r2SCAN gives W3MoSe4Te4 (Pmm2) (remark: doubtful: it includes the strain energy of another functional's geometry) a ΔH<sub>f</sub> of -0.35 eV atom⁻¹.
PBEsol gives a freestanding sheet of NbSe<sub>2</sub> (-2.4% in-plane biaxial strain) a minimum optical phonon frequency ω<sub>min</sub> at the Γ point (imaginary modes negative) of 132.0 cm^-1.
LDA predicts that CuAu-ordered In<sub>0.5</sub>Ga<sub>0.5</sub>Sb (biaxially strained by -1% in the (001) plane) has a minimum optical phonon frequency ω<sub>min</sub> at the Γ point (imaginary modes negative) of 40.43 cm^-1.
PBE gives ordered BaZr<sub>0.5</sub>Ti<sub>0.5</sub>O<sub>3</sub> (Pmm2) (biaxially strained by -2.25% in the (001) plane) a strain energy E<sub>s</sub> of 13.79 meV atom⁻¹ and a mean in-plane stress σ<sub>∥</sub> (positive = tensile) of -6.384 GPa.